Simulation summary

| compound | system | method | remark | result |
|---|---|---|---|---|
| Al₀.₇₅Sc₀.₂₅N (wurtzite), O content 6.25% of anion sites, compensating cation vacancies 2.08% of cation sites | zero stress, one Al₃₅Sc₁₂N₄₅O₃ SQS supercell, coherent switching path through the planar layered-hexagonal structure | HSE06 on r²SCAN+rVV10 geometries | - | computed E_gap (at the transition state) 3.42 eV |
| polar orthorhombic (Pca21) Hf₀.₅Zr₀.₅O₂ with Ca on 6.25% of the cation sites and compensating vacancies on 3.12% of the O sites | zero stress, single Hf₁₅Zr₁₅Ca₂O₆₂ SQS, homogeneous polarization switching via the tetragonal phase | HSE06 on r²SCAN+rVV10 geometries | the tetragonal structure is distorted | computed E_gap (at the transition state) 5.31 eV |
| polar orthorhombic (Pca21) HfO2 with Ca on 3.12% of the cation sites and compensating vacancies on 1.56% of the O sites | clamped to the polar phase's (111) plane at -1% biaxial strain, in its own lowest orientation, one quasi-random Hf31CaO63 cell | GGA-PBEsol | not checked against measurements | computed E_gap (counting any defect levels) 3.66 eV |
| Ti-doped t-ZrO₂ (P42/nmc, 6.25% Ti on cation sites) | on a (001) polar-phase template at -1% epitaxial strain, in its own energetically favored orientation, one Zr₃₀Ti₂O₆₄ quasirandom configuration | HSE06 on r²SCAN+rVV10 geometries | not checked against measurements | computed E_gap (counting any defect levels) 5.14 eV |
| an antiparallel bilayer of SnSe2 on GaSe in AbbA CbA stacking | sites lettered from the bottom, anions in capitals, strained to a common lattice | r²SCAN+rVV10 | not checked against measurements | computed E_gap 0.76 eV |
| anatase (TiO₂)_8 containing 5 substitutional Hf at Ti positions | one SQS realization, zero-stress geometry, s.g. P2 | HSE06 on r²SCAN+rVV10 geometries | not checked against measurements | computed E_gap 4.53 eV |
| Zn/Zr co-substituted wurtzite GaN with cation-site fractions of 4.17% Zn and 4.17% Zr | fully relaxed Ga₄₄Zn₂Zr₂N₄₈ supercell, one special quasi-random structure | DFT-LDA | the same calculation in HSE06 missed its lab check | computed E_gap (counting any defect levels) 1.98 eV |
| MgO in the rock-salt structure with Be occupying 4 of the 16 Mg sites in the cell | single SQS, (111) film under +1% biaxial strain, space group P1 | r²SCAN+rVV10 | not checked against measurements; for one orientation of the dopants | computed E_gap 5.39 eV |
| a 5-layer stack of H-MoTe2 in AbA CaC AbA CaC AbA stacking | sites lettered from the bottom, anions in capitals | HSE06 on r²SCAN+rVV10 geometries | not checked against measurements | computed E_gap 1.34 eV |
| cation–anion codoped Pca2₁ Hf₀.₅Zr₀.₅O₂ (Ta on 3.12% of cation sites, N on 1.56% of anion sites) | fully relaxed Zr₁₆Hf₁₅TaO₆₃N supercell, one special quasi-random structure | HSE06 on r²SCAN+rVV10 geometries | not checked against measurements | computed E_gap (counting any defect levels) 5.03 eV |
| wurtzite Ga₀.₇₅Sc₀.₂₅N alloyed with In at 12.5% of the cation sites | zero stress, single Ga₃₀Sc₁₂In₆N₄₈ SQS, lowest-energy unconstrained switching path found, 48 f.u. reversed | HSE06 on r²SCAN+rVV10 geometries | - | computed E_gap (at the transition state) 2.99 eV |
| Ca/Zr co-substituted wurtzite GaN with cation-site fractions of 8.33% Ca and 8.33% Zr | fully relaxed Ga₄₀Ca₄Zr₄N₄₈ supercell, one special quasi-random structure | HSE | this method missed its lab check | computed E_gap (counting any defect levels) 2.93 eV |